α-cristobalite SiO2(101) with 4.9 Q³ silanols/nm², O atom (in Cl2HfO; bonded to Hf; accepting an H bond from O) of the adsorbed product of the step O-HfCl3* + O → O-HfOCl2* + Cl (earlier: HfCl4 binds at O-H and loses Cl as HCl), adsorbate coverage of 0.61 per nm² by r2SCAN on r2SCAN+rVV10 geometries (remark: the product may have lower forms; less sure, as electrons probably drifted into a level that the hole pulls down) → net Bader charge of the core-ionized oxygen atom, core-hole charge included -0.66 e, local spin moment m_s(O) with the core hole present 0.11 μ_B, Bader electrons gained by the adsorbate upon core-hole creation (overestimates the charge transfer) 0.28
alpha-Al2O3 in R-3c, #167, O–H complex (O_i–H_i), net charge -1 e by r2SCAN → Bader charge of one O atom 5.3 Å from the defect center -1.67 e